Calculated properties

Ba3SrF4Cl4 (I4mm)
functional: SevenNet-l3i5 (machine-learned potential)
transverse elastic wave velocity in the polycrystal: 1.934 km/s
Debye temperature derived from elastic moduli: 225.4 K

AlInN2 (P-4m2)
functional: PET-OMat-S (machine-learned potential)
transverse elastic wave velocity in the polycrystal: 3.871 km/s
Debye temperature derived from elastic moduli: 544.1 K

ordered Na0.5Li0.5CaHSiO4 (#1)
functional: MACE-MPA-0+D3(BJ) (machine-learned potential)
transverse elastic wave velocity in the polycrystal: 4.098 km/s
Debye temperature derived from elastic moduli: 603.3 K

ZnCd2Hg3Te6 (P1)
functional: Stillinger-Weber (force field)
transverse elastic wave velocity in the polycrystal: 1.568 km/s
Debye temperature derived from elastic moduli: 163.4 K